First-principles data

r²SCAN predicts that GaMg$_{15}$ (space group P$\bar{6}$m2) has an average interband ε₂ between 800 and 2500 nm of 85.